Q: What does DFT (PBEsol) give for the (010) surface of HfPt3Pd4 in Immm (4.0 Å film)?
A: The electron work function is 5.01 eV.

Q: What does vdW-DF3-opt2 give for the (11-20) surface of CGe9 in R3m (7.8 Å thick film)?
A: The electron work function is 4.71 eV.

Task: estimate the r2SCAN meta-GGA result for a (010) film of FeCo5 (about 10 Å thick, with Pt for the outermost Co).
Answer: electron work function 5.08 eV

Q: What does HSEsol give for the (100) surface of B4Zr3 in Immm (8.0 Å thick film)?
A: The electron work function is 3.50 eV.

Task: estimate the HISS result for the (11-20) surface of IrRhSi2Zn4 in P-6m2 (8.1 Å thick film) (remark: doubtful: the cells may differ in a second way, such as a distortion that only some of them made, so their differences needn't come from the stated change).
Answer: electron work function 4.99 eV

Q: What does vdW-DF3-opt2 give for the (100) surface of Ag2Au2Sr in I4/mmm (6.2 Å thick film)?
A: The electron work function is 3.88 eV.

Q: What does MS1 give for the (100) surface of CdSn4Te5 in I4/m (4.9 Å thick film)?
A: The electron work function is 4.16 eV.

Task: estimate the r2SCAN meta-GGA result for the (010) surface of Ga2IrLa5 in Pbam (18.1 Å thick film).
Answer: electron work function 2.69 eV

Task: estimate the HSE06 hybrid DFT result for the (11-20) surface of CaS2Y in P6_3/mmc (3.9 Å thick film).
Answer: electron work function 2.74 eV

Task: estimate the DFT (PBEsol) result for a (10-10) film of Ti3In3Al2 (about 13 Å thick (on the ordered crystal's own axes), with Sn for the outermost Al).
Answer: electron work function 4.14 eV

Q: What does HSE06 hybrid DFT give for the (001) surface of AlGa3Zr3 in C2/m (12.6 Å thick film)?
A: The electron work function is 3.86 eV.

Q: What does DFT (PBEsol) give for the (100) surface of dinickel silicide in P4/nmm (11.9 Å thick film)?
A: The electron work function is 4.79 eV.
When Ni2Si (Pnma) is measured, the work function is 4.94 eV.